First-principles data

- encounter complex for gas-phase conversion of AlH(CH3)2 and SiH(CH3)3 into AlH2(CH3) and Si(CH3)4 by ligand exchange, S = 0: ωB97X-D3(BJ) d(Si–C) for the bond formed by the reaction 3.96 Å, MBO(Si–C) for the bond formed during the reaction 0.00